1. Sc6CN2 in C2/m: r2SCAN net spin moment 0.00 μB/atom
2. columbite-type MgNb2O6, element: Nb: PBEsol+U+V (U and V by linear response) largest atomic magnetic moment from PBEsol+U+V 0.00 μB
3. CaNi in Cmcm, (010) surface, slab: large: r2SCAN Ead of N using r²SCAN -0.81 eV, Ead of O using r²SCAN -1.31 eV, r2SCAN-calculated ΔΔE_ads(N − O) 0.50 eV
4. HgInPSe in R3m, (01-15) surface: r2SCAN+rVV10 (remark: may be polar) surface formation energy 0.70 J/m^2
5. V3SiC in Cmcm, dilute Cu solute: r2SCAN solution energy of Cu 0.35 eV, heat of solution of copper at its solubility limit 0.35 eV, change in crystal volume on incorporating a single copper impurity 0.5 Å3, enthalpy of solution at saturation relative to that from the pure element 0.00 eV
6. Mn4Fe3Al in Pmmm: r2SCAN formation energy -0.02 eV/atom
7. Cu2Ta4O11 in C2/c, compare: mixture: LDA theoretical LDA band gap 1.36 eV
8. CaInBr3 in Cmcm: HSE06 theoretical bandgap energy 3.75 eV
9. chalcopyrite MgGeSb2: evGW0 from r2SCAN evGW0 direct band gap 1.17 eV
10. Cs2PdAg2 in R-3m: r2SCAN+rVV10 volumetric mass density 4.73 g/cm3, signed distance to the hull of all other phases (positive above) 56 meV per atom, cohesive energy 2.46 eV/atom, N(EF) 0.31 per eV per atom
11. Cu2ZnSnS4 in I-4: HSEsol theoretical direct gap Eg^dir 1.42 eV, theoretical band gap with SOC 1.42 eV, volumetric mass density 4.68 g/cm3, signed distance to the hull of all other phases (positive above) -19 meV per atom; vs expt.: density = 4.6 g/cm³ (tetragonal)
12. Rb2ZnSnTe4 in I-42m: HSE06 formation energy of the most stable exchange antisite pair 0.69 eV
13. Ti4O in P312: r2SCAN average volume per atom 14.3 Å3/atom
14. TbAuCd in P-62m, pair: Au Cd: PET-OMat scaled to r2SCAN, in a cluster expansion on structures that the potential relaxed and DFT didn't order–disorder transition temperature from an MLIP-based cluster expansion scaled to DFT 2140 K, degree of antisite disorder at T = 1000 K from an ML-potential cluster expansion rescaled to DFT 8.2 %, chemical ordering energy from a cluster expansion fitted to a machine-learning potential and rescaled to DFT 106 meV per atom
15. Nb4InAlC2 in P-6m2: r2SCAN average volume per atom 15.2 Å3/atom
16. AgAuSe in C2/m: r2SCAN average volume per atom 23.0 Å3/atom
17. Ba2CaSeO6 in Fm-3m: r2SCAN formation energy -2.38 eV/atom
18. Zr3Te in I-4: r2SCAN equilibrium crystal shape (ECS) elongation 1, flatness of the equilibrium crystal shape 1.127, proportion of the equilibrium particle surface occupied by the dominant facet type 28 %, ⟨γ⟩_Wulff 1.35 J/m^2, formation energy of a 5 nm nanoparticle -0.337 eV/atom, Wulff crystal sphericity 0.97
19. CrAu4 in I4/m, (110) surface: r2SCAN work function 4.89 eV
20. SrLaFeO4 in I4mm: r2SCAN+U bulk modulus K 151 GPa
21. AlRuO4 in P21/c: HSE06 average volume per atom 9.7 Å3/atom
22. Pd4Se in P-421c, (210) surface: r2SCAN+rVV10 surface formation energy 1.48 J/m^2
23. W3Mo in Fm-3m, (211) surface: r2SCAN surface formation energy 3.57 J/m^2
24. CaMgSi in Pnma, (100) surface: PBEsol surface formation energy 0.93 J/m^2